Simulation summary

Formula & System & Functional & Remark & Result \\
\hline
substitutional indium on an nickel site in a-Ni$_{60}$Nb$_{40}$ & mean value over the sites sampled & RPBE on r²SCAN geometries & not checked against measurements; a learned potential made the glass; only 1 site gave a value; sites were chosen for an easy hop of the host's atom & attractive interaction energy with a neighbouring Ni vacancy (negative if repulsive) 0.22 eV; E$_m$ into a neighbouring V_Ni 0.01 eV \\
substitutional niobium on an nickel site in a-Ni$_{55}$W$_{45}$ & mean value over the sites sampled & PBEsol on r²SCAN geometries & not checked against measurements; a learned potential made the glass; only 2 sites gave a value; sites were chosen for an easy hop of the host's atom & attractive interaction energy with a neighbouring Ni vacancy (negative if repulsive) 0.17 eV \\